When a surface Hf atom (bonded to 4 O and 2 F, and to Cl of the adsorbate; 1.0 Å below the adsorbate-free surface's top heavy atom; Hf-O 1.93 to 2.24 Å, Hf-F 2.09 to 2.12 Å, Hf-adsorbate Cl 2.97 Å) beside intact adsorbed AlCl3 on fluorinated (001)-oriented m-HfO₂ slab with 7.6 bridge-bonded F atoms per nm² (adsorbed at an areal density of 0.95/nm²) is calculated with PBEsol ΔSCF on r2SCAN+rVV10 geometries (remark: its lab check passed, but had no case like this; one of several forms of this termination; the surface is metastable, as it has a lower form; less sure for a transition metal in a compound), the core-level Hf 4f7/2 binding-energy shift (relative to the substrate's own line) is 0.18 eV. When a Hf atom (bonded to 4 Cl, and to 2 O of the surface) of intact adsorbed HfCl4 on amorphous Ta₂O₅ with 4.7 OH groups/nm² (adsorbed at an areal density of 0.79/nm²) is calculated with HSE06 ΔSCF on r2SCAN+rVV10 geometries (remark: not checked against measurements; one small patch, and a learned potential made the glass; the surface is metastable, as it has a lower form; less sure for a transition metal in a compound), the core-level Hf 4f7/2 binding-energy shift (relative to Hf bonded to 4 Cl in gaseous HfCl4) is -2.44 eV. When a Hf atom (bonded to 3 N and C, and to 3 Co and Si of the surface) of intact adsorbed HfCp(NMe2)3 on uncovered (111) face of CoSi₂ with a terminal silicon–cobalt–silicon trilayer (adsorbed at an areal density of 0.91/nm²) is calculated with r2SCAN ΔSCF on r2SCAN+rVV10 geometries (remark: not checked against measurements; partly dissociated, with a bond stretched by over 18%; less sure for a transition metal in a compound), the core-level Hf 4f7/2 binding-energy shift (relative to Hf bonded to 3 N and 5 C in gaseous HfCp(NMe2)3, after adding the adsorbate-free surface's work function) is 0.77 eV, the initial-state part of the Hf 4f7/2 shift (relative to Hf bonded to 3 N and 5 C in gaseous HfCp(NMe2)3, after adding the adsorbate-free surface's work function) is 3.17 eV and the final-state (screening) part of the Hf 4f7/2 shift (relative to Hf bonded to 3 N and 5 C in gaseous HfCp(NMe2)3, after adding the adsorbate-free surface's work function) is -2.40 eV. When a Hf atom (in C11H25HfN3; bonded to 3 N and 5 C, and to O of the surface) of reacted HfCp(NMe2)3 (turned into C11H25HfN3 (with H2 from the slab, on O)) on hydroxyl-terminated beta-Ga₂O₃ (010) surface carrying 5.8 OH/nm² at terminal sites and 5.8 OH/nm² at bridging sites (adsorbed at an areal density of 0.73/nm²) is calculated with HSE06 ΔSCF on r2SCAN+rVV10 geometries (remark: not checked against measurements; other products may be lower; less sure for a transition metal in a compound), the core-level Hf 4f7/2 binding-energy shift (relative to Hf bonded to 3 N and 5 C in gaseous HfCp(NMe2)3) is 0.77 eV. When a Hf atom (bonded to 4 N, and to 2 Ge of the surface) of intact adsorbed Hf(NMe2)4 on bare Si₀.₅Ge₀.₅(100) slab with surface dimers buckled in a p(2 × 2) pattern (adsorbed at an areal density of 0.82/nm²) is calculated with HSE06 ΔSCF on r2SCAN+rVV10 geometries (remark: not checked against measurements; one random arrangement of the alloy; a bond of the surface opens; less sure, as electrons probably drifted into a level that the hole pulls down; less sure for a transition metal in a compound), the core-level Hf 4f7/2 binding-energy shift (relative to Hf bonded to 4 N in gaseous Hf(NMe2)4) is 0.62 eV. We ran r2SCAN ΔSCF on r2SCAN+rVV10 geometries on a Hf atom (bonded to 4 N, and to 2 O of the surface) of intact adsorbed Hf(NMe2)4 on hydroxylated wurtzite ZnO(0001) with a bridging OH density of 5.6 × 10¹⁴ cm⁻² (adsorbed at an areal density of 0.92/nm²) (remark: not checked against measurements; the slab has an unscreened polarization field; a bond of the surface opens; less sure for a transition metal in a compound) and found that its core-level Hf 4f7/2 binding-energy shift (relative to Hf bonded to 4 N in gaseous Hf(NMe2)4) is -1.64 eV, its initial-state part of the Hf 4f7/2 shift (relative to Hf bonded to 4 N in gaseous Hf(NMe2)4) is -0.66 eV and its final-state (screening) part of the Hf 4f7/2 shift (relative to Hf bonded to 4 N in gaseous Hf(NMe2)4) is -0.98 eV. We ran PBEsol ΔSCF on r2SCAN+rVV10 geometries on a Hf atom (bonded to H, 3 N and C, and to 2 Si of the surface) of intact adsorbed HfCp(NMe2)3 on bare, unpassivated (001) surface of the C54 polymorph of TiSi₂ (adsorbed at an areal density of 0.64/nm²) (remark: not checked against measurements; the thin slab distorts; the surface is metastable, as it has a lower form; partly dissociated, with a bond stretched by over 18%; at best metastable, as a reacted form is lower; less sure for a transition metal in a compound) and found that its core-level Hf 4f7/2 binding-energy shift (relative to Hf bonded to 3 N and 5 C in gaseous HfCp(NMe2)3, after adding the adsorbate-free surface's work function) is -1.27 eV. We ran PBEsol ΔSCF on r2SCAN+rVV10 geometries on a Hf atom (bonded to 4 Cl, and to N and O of the surface) of intact adsorbed HfCl4 on α-cristobalite SiO2(101) with 4.9 NH2 per nm² (coverage 0.61 per nm²) (remark: not checked against measurements; one of several forms of this termination; the surface is metastable, as it has a lower form; less sure for a transition metal in a compound) and found that its core-level Hf 4f7/2 binding-energy shift (relative to Hf bonded to 4 Cl in gaseous HfCl4) is -2.48 eV.